DFT results

crystal	space group	system	theory	remark	longest distance from Ca to its first shell of neighbours [Å]
Ga6AuCa	P4/mmm	(001)-plane biaxial strain: +3%	r2SCAN meta-GGA	doubtful	3.435
CaAu5Si2	Immm	-	r2SCAN meta-GGA	-	3.848